DFT results

Calculations on gaseous TaCl4(NiPr2) (name: tetrachloro(diisopropylamido)tantalum) with ωB97M-V//ωB97X-D3(BJ) (remark: not checked against measurements; the ion is at best metastable) yield an adiabatic ionization energy (AIE) of 8.24 eV.
Calculations on an ordered monolayer of the thiol C11H25NS (R-SH → RS* + ½ H2, R = 11-aminoundecyl) on bare TiN(100) (3.74 molecules per nm², 1 per cell) with rev-vdW-DF2 (remark: this kind of calculation missed its lab check; such changes were mostly too negative) yield a work function change upon coating of 1.59 eV.
Calculations on the complex formed by Ge on the Zr site and a native O interstitial (Ge_{Zr}–Oᵢ) in monoclinic ZrO₂ [#14] (charge +1, spin 1/2, about C1 symmetry, nucleus: O with 3 Zr at 2.05 to 2.15 Å, 2.98 Å from the atom with the most spin) with PBEsol on HSE06 geometries yield a ¹⁷O A_iso of -7.05 MHz, a ¹⁷O dipolar hyperfine coupling T (A∥ = a_iso + 2T) of -9.19 MHz, a ¹⁷O NQCC of 1.55 MHz and a spin density integrated over the atom's Voronoi cell of 0.058 electrons.
Calculations on Si on the Zn site (SiZn) in ordered Mg₀.₅Zn₀.₅Se [#115] (ordered alloy, elemental reference states for all atomic chemical potentials) with rev-vdW-DF2 with HSE06 band edges (remark: not checked against measurements) yield a defect formation energy at mid-gap of 1.88 eV and a stable charge state q at midgap E_F of 2 e.